DFT results

According to DFT (r2SCAN), an O atom (bonded to 2 In and 2 Ga; to 2 In and 1 Ga without the defect; 2.92 Å from the defect) at interstitial H (charge -1; as H on metal; nearest metals In at 1.8 Å, Ga at 2.7 Å, Zn at 2.9 Å, Ga at 2.9 Å and In at 2.9 Å) in a-InGaZnO₄ (cooling rate 3 K/ps) (remark: not checked against measurements; a learned potential made the glass; usually not the lowest form at this charge; includes a lasting rearrangement of the glass; without the cell's charged background, about 0.2 eV higher per unit of positive charge; with the core hole its sign may differ) has an O 1s binding energy shift in the initial-state approximation, relative to the O mean in the pristine film of -0.29 eV and an initial-state ΔBE(O 1s) vs. the same atom without the defect of 0.12 eV.